{"compound": "MgMn2F6", "space_group": "R3, #146", "method": "PBE+U", "net spin moment [μB/atom]": 0.00}
{"compound": "Ta3N4", "space_group": "Pm-3m", "method": "r2SCAN meta-GGA", "net spin moment [μB/atom]": 0.00}
{"compound": "LaThBeSi3", "space_group": "Pmm2, #25", "method": "r2SCAN+rVV10", "net spin moment [μB/atom]": 0.00}
{"compound": "MoPt2", "space_group": "Immm, #71", "method": "r2SCAN meta-GGA", "net spin moment [μB/atom]": 0.00}
{"compound": "AgReO4 (silver(I) perrhenate)", "space_group": "I41/a, #88", "method": "r2SCAN meta-GGA", "net spin moment [μB/atom]": 0.00}
{"compound": "Sn2WO6", "space_group": "P3, #143", "method": "r2SCAN+rVV10", "net spin moment [μB/atom]": 0.00}
{"compound": "LiICl6", "space_group": "R-3, #148", "method": "r2SCAN+rVV10", "net spin moment [μB/atom]": 0.00}
{"compound": "Pd2Pt", "space_group": "Immm, #71", "method": "DFT (PBEsol)", "net spin moment [μB/atom]": 0.00}
{"compound": "rock-salt lanthanum monophosphide", "space_group": "Fm-3m, #225", "method": "r2SCAN+rVV10", "net spin moment [μB/atom]": 0.00}
{"compound": "Ba2Ca2Bi2O", "space_group": "I4/mmm", "method": "r2SCAN+rVV10", "net spin moment [μB/atom]": 0.00}
{"compound": "YPtI", "space_group": "R-3m, #166", "method": "r2SCAN+rVV10", "net spin moment [μB/atom]": 0.00}
{"compound": "ordered Mg0.4Zn0.6Pt", "space_group": "Pmmm, #47", "method": "r2SCAN meta-GGA", "net spin moment [μB/atom]": 0.00}
{"compound": "CaGa2Al", "space_group": "I41/amd, #141", "method": "r2SCAN+rVV10", "net spin moment [μB/atom]": 0.00}
{"compound": "CaSn2Ge3Te6", "space_group": "Pm", "method": "rev-vdW-DF2", "net spin moment [μB/atom]": 0.00}
{"compound": "LiGeBr3", "space_group": "R-3, #148", "method": "r2SCAN+rVV10", "net spin moment [μB/atom]": 0.00}
{"compound": "LiBiSe2", "space_group": "I41/amd, #141", "method": "r2SCAN meta-GGA", "net spin moment [μB/atom]": 0.00}
{"compound": "WMoS4", "space_group": "P-6m2", "method": "HSE06+D3", "net spin moment [μB/atom]": 0.00}
{"compound": "Tb2GeTe", "space_group": "R-3m", "method": "r2SCAN+rVV10", "remark": "4f moments left out", "net spin moment [μB/atom]": 0.00}
{"compound": "LiP3S2", "space_group": "P-3m1", "method": "r2SCAN meta-GGA", "net spin moment [μB/atom]": 0.00}
{"compound": "TaMoTe4", "space_group": "R3m, #160", "method": "r2SCAN+rVV10", "net spin moment [μB/atom]": 0.11}
{"compound": "ScSiB3O8", "space_group": "P21/c, #14", "method": "r2SCAN meta-GGA", "net spin moment [μB/atom]": 0.00}
{"compound": "Ag2Cd", "space_group": "Cmcm, #63", "method": "r2SCAN meta-GGA", "net spin moment [μB/atom]": 0.00}
{"compound": "Ba2NF", "space_group": "P-3m1, #164", "method": "r2SCAN+rVV10", "net spin moment [μB/atom]": 0.00}
{"compound": "ThSnH", "space_group": "Cmcm, #63", "method": "r2SCAN meta-GGA", "net spin moment [μB/atom]": 0.00}
{"compound": "CrNbO4", "space_group": "Cmmm", "method": "r2SCAN meta-GGA", "net spin moment [μB/atom]": 0.00}
{"compound": "ZnSiB2O6", "space_group": "P2, #3", "method": "r2SCAN meta-GGA", "net spin moment [μB/atom]": 0.00}
{"compound": "YbNi4Si", "space_group": "Cmmm, #65", "method": "r2SCAN meta-GGA", "net spin moment [μB/atom]": 0.00}
{"compound": "Bi2Si3O6(BO3)2", "space_group": "I213", "method": "r2SCAN meta-GGA", "net spin moment [μB/atom]": 0.00}
{"compound": "CsAgBrCl", "space_group": "P4/nmm", "method": "r2SCAN+rVV10", "net spin moment [μB/atom]": 0.00}
{"compound": "Cd(OCN)2", "space_group": "P-3m1", "method": "rev-vdW-DF2", "net spin moment [μB/atom]": 0.00}
{"compound": "BaAl2TeI6", "space_group": "Cc, #9", "method": "r2SCAN+rVV10", "net spin moment [μB/atom]": 0.00}
{"compound": "PoTe2O6", "space_group": "P21/c, #14", "method": "r2SCAN+D4", "net spin moment [μB/atom]": 0.00}